First-principles data

Within hybrid DFT (HSE06), RuIr₅ (space group Cmmm) (+3% biaxial strain parallel to (001)) is found to have a density of states within about 0.2 eV of the Fermi level of 0.681 states/eV per atom, an energy relative to the unstrained cell of 52.08 meV/atom and a mean in-plane stress, positive in tension of 19.02 GPa.

Within HISS, Ca2Ga3 (space group Immm) is found to have a density of states within about 0.2 eV of the Fermi level of 0.437 states/eV per atom.

Ir₂RhNi (space group I4̄m2) was studied in DFT (r2SCAN), where its density of states within about 0.2 eV of the Fermi level equals 1.169 states/eV per atom and its mean Fermi velocity equals 3.712 10⁵ m/s.

Within DFT (PBEsol), Sc₂N (space group I4₁/amd) is found to have a density of states within about 0.2 eV of the Fermi level of 0.982 states/eV per atom, a shear modulus (Hill average) of 79.37 GPa, a Young's modulus (Hill average) of 194.8 GPa, an elastic constant C11 of 238.4 GPa, an elastic constant C12 of 66.12 GPa and an elastic constant C13 of 76.95 GPa.

Within r²SCAN-L, NiPtB₂ (space group I4̄m2) (4.5 GPa) is found to have a density of states within about 0.2 eV of the Fermi level of 0.157 states/eV per atom and a mean Fermi velocity of 5.740 10⁵ m/s.

Within optB88-vdW, Ba₂LaZrO₆ (space group C2/m) (-2.4% uniaxial strain parallel to [010]) is found to have a density of states within about 0.2 eV of the Fermi level of 1.063 states/eV per atom.

V₃Co (space group Pm3̄n) was studied in DFT (LDA), where its density of states within about 0.2 eV of the Fermi level equals 0.830 states/eV per atom.

Within DFT (PBEsol), Cu₃Ni₂ (space group C2/m) is found to have a density of states within about 0.2 eV of the Fermi level of 0.817 states/eV per atom.